Computed values

formula  space group  functional  Drude plasma energy ħω_p [eV]
Mg$_{3}$N$_{7}$Zr$_{4}$  I4/mmm, No. 139  r2SCAN+rVV10, from the optical spectrum  3.75
Na7Ca2Pd  P4/mmm  r2SCAN, from the optical spectrum  4.58
Ir$_{2}$Ni$_{2}$Ru  C2/m, No. 12  r2SCAN+rVV10, from the optical spectrum  5.11
In$_{2}$O$_{6}$SnTa$_{2}$  Cmcm, No. 63  r2SCAN+rVV10, from the optical spectrum  4.69
AlMnPt  P6$_{3}$/mmc, No. 194  r2SCAN, from the optical spectrum  6.47
Ca$_{9}$Pd  P$\bar{3}$m1, No. 164  r2SCAN, from the optical spectrum  2.27
FMg$_{3}$N$_{3}$Nb  R3m, No. 160  r2SCAN, from the optical spectrum  3.14
CCl$_{3}$La$_{3}$  I4$_{1}$32, No. 214  r2SCAN, from the optical spectrum  1.66
Nb2WTe3S6  Pmc21  r2SCAN, from the optical spectrum  2.81
Ag2Hg3Ge3S6  I-4m2  r2SCAN+rVV10, from the optical spectrum  3.29
Ba$_{15}$O$_{14}$  R$\bar{3}$m, No. 166  r2SCAN, from the optical spectrum  1.19
AgAlCuSe$_{4}$Zn  I$\bar{4}$, No. 82  r2SCAN+rVV10, from the optical spectrum  2.37
HfN$_{16}$Sc$_{6}$TaZr$_{6}$  R$\bar{3}$m, No. 166  r2SCAN, from the optical spectrum  4.00
B$_{15}$H$_{2}$La$_{2}$Sr  I4/mmm, No. 139  r2SCAN, from the optical spectrum  3.90
RuSiTa  Pnma, No. 62  r2SCAN, from the optical spectrum  3.15
N$_{5}$Sc$_{3}$Zr$_{2}$  I4/mmm, No. 139  r2SCAN+rVV10, from the optical spectrum  5.79